Computed values

| crystal | symmetry | functional | energy separation ΔE to the next valence band [eV] |
|---|---|---|---|
| KVO(SO4)2 | P212121 | r²SCAN | 0.00 |
| C2H2F5N3S | P21/c, monoclinic | r2SCAN+rVV10 | 0.00 |
| half-Heusler HoPtSb | - | r²SCAN | 0.00 |
| Y3Al5S12 | Ia-3d | r²SCAN | 0.00 |
| K2SrSnCl6 | R3 | r2SCAN+rVV10 | 1.52 |
| 1:2 ordered perovskite Ba3ZnTa2O9 | - | r²SCAN | 0.00 |
| C32H30N4O4 | P-1 | r2SCAN+rVV10 | 0.33 |
| CaSc2O4 | Pnma, orthorhombic | r²SCAN | 0.00 |
| Cs2AuNbS4 | Fddd | r2SCAN+rVV10 | 0.21 |
| Li2PbCeCl8 | P-1, triclinic | r2SCAN+rVV10 | 0.34 |
| PbLa3O6 | R-3 | r²SCAN | 0.75 |
| ordered Hg0.5Cd0.5Se | Cm, monoclinic | r2SCAN+rVV10 | 0.00 |
| ordered Rb0.25Li0.75ZnF3 | Im-3, cubic | r²SCAN | 0.00 |
| C12H4O2S5 | P-1, triclinic | r2SCAN+rVV10 | 0.77 |
| Fr4TiSe4 | I-42m | r2SCAN+rVV10 | 0.00 |
| Ba3W2O9 | R-3c, rhombohedral | r²SCAN | 0.07 |